C8MoNbZr6 in No. 12, phosphorus-for-carbon substitution (PC) (site 2 of 4), substituted fraction x = 1/24 by PET-OMat-S (machine-learned potential) (remark: doubtful: the cells may differ in a second way, such as a distortion that only some of them made, so their differences needn't come from the stated change) => energy of substitution 0.3 eV
Ni2InO4 in I41/amd, S substituting for O, 1 in 16 by GGA-PBEsol => energy of substitution 1.8 eV